[r2SCAN] Ca3LaH8 (Pm-3m), wavelength: 633, thickness: 10: a* value = 10, CIE b* = -8, C* = 12, integrated solar absorptance A_sol of an optically flat surface = 70 %, daylight transmittance at a film thickness of 10 nm = 91 %, width of the energy window where the principal components of Re ε differ in sign = 0.00 eV